hexagonal Cu<sub>3</sub>Sn (P6<sub>3</sub>/mmc), biaxial ε<sub>∥</sub> = -1%, (0001) plane by r2SCAN+SOC -> mean in-plane stress, positive in tension -1.846 GPa
monoclinic NiPt<sub>2</sub>Au<sub>9</sub> (C2/m), biaxial ε<sub>∥</sub> = +3%, (001) plane by HSE12 -> mean in-plane stress, positive in tension 4.503 GPa
monoclinic TaWSe<sub>3</sub>S (Pm), +1.5% equibiaxial strain in (001), other strain components zero by HSE06+D3(BJ) -> mean in-plane stress, positive in tension 3.654 GPa
SiO2 (P21/c), -1.5% biaxial strain in the (100) plane by DFT (PBEsol) (remark: doubtful: the cells may differ in a second way, such as a distortion that only some of them made, so their differences needn't come from the stated change) -> mean in-plane stress, positive in tension -0.053 GPa
rhombohedral KAlSbH (R3m), biaxial ε<sub>∥</sub> = -2%, (0001) plane by vdW-DF3-opt1 -> mean in-plane stress, positive in tension -1.865 GPa
Y3Rh2Ag (P4/mmm), +0.75% biaxial strain in the (001) plane by WC -> mean in-plane stress, positive in tension 0.830 GPa
orthorhombic TaNbBi<sub>2</sub> (Pmm2), biaxial ε<sub>∥</sub> = +2%, (010) plane by HISS -> mean in-plane stress, positive in tension 2.596 GPa
rhombohedral Ba<sub>3</sub>Lu<sub>4</sub>O<sub>9</sub> (R32), +2% equibiaxial strain in (0001), other strain components zero by r2SCAN meta-GGA -> mean in-plane stress, positive in tension 5.382 GPa
In2ZrF6 (P-3m1), -3.6% biaxial strain in the (0001) plane, other dimensions held by DFT-LDA -> mean in-plane stress, positive in tension -2.763 GPa
wurtzite indium monoantimonide (P6<sub>3</sub>mc), -4.5% equibiaxial strain in (0001), other strain components zero by r2SCAN meta-GGA -> mean in-plane stress, positive in tension -5.956 GPa
trigonal WMo<sub>2</sub>Se<sub>2</sub>Te<sub>4</sub> (P3m1), biaxial ε<sub>∥</sub> = -2%, (0001) plane by SCAN+rVV10 -> mean in-plane stress, positive in tension -3.800 GPa
IrSnTe (P21/c), -1.5% biaxial strain in the (001) plane by r2SCAN meta-GGA -> mean in-plane stress, positive in tension -4.255 GPa
Sn3Si4C3 (R3m), +3% biaxial strain in the (0001) plane, other dimensions held by r2SCAN+SOC -> mean in-plane stress, positive in tension 5.559 GPa
rhombohedral tellurium(VI) oxide (TeO<sub>3</sub>) (R-3c), biaxial ε<sub>∥</sub> = -3%, (0001) plane by r2SCAN meta-GGA (remark: doubtful: two programs disagree under PBEsol) -> mean in-plane stress, positive in tension -5.347 GPa
Sn5S2Se2Te (R3m), +2.4% biaxial strain in the (10-10) plane, other dimensions held by r2SCAN meta-GGA -> mean in-plane stress, positive in tension 1.583 GPa
monoclinic SnSi<sub>4</sub>Ge<sub>2</sub>C (Cm), biaxial ε<sub>∥</sub> = -4.5%, (001) plane by r2SCAN meta-GGA -> mean in-plane stress, positive in tension -7.624 GPa
Sb2S2Se (R-3m), -1.5% biaxial strain in the (0001) plane by r2SCAN+D3(BJ) -> mean in-plane stress, positive in tension -1.681 GPa
rhombohedral CdZn<sub>2</sub>In<sub>2</sub>O<sub>6</sub> (R3m), biaxial ε<sub>∥</sub> = -3%, (11-20) plane by r2SCAN meta-GGA -> mean in-plane stress, positive in tension -4.855 GPa
orthorhombic antimonic oxide (Sb<sub>2</sub>O<sub>5</sub>) (Fdd2), biaxial ε<sub>∥</sub> = +1%, (001) plane by r2SCAN meta-GGA (remark: doubtful: two programs disagree under PBEsol) -> mean in-plane stress, positive in tension 1.154 GPa
triclinic Ba<sub>2</sub>Te<sub>2</sub>SeS (P1), biaxial ε<sub>∥</sub> = -2.4%, (001) plane by DFT (PBEsol) -> mean in-plane stress, positive in tension -1.288 GPa
monoclinic wolframite-type CuWO4 (P2/c), +2% biaxial strain in the (010) plane by HSE06 hybrid DFT (remark: not the ground state; doubtful: two programs disagree under PBEsol) -> mean in-plane stress, positive in tension 3.823 GPa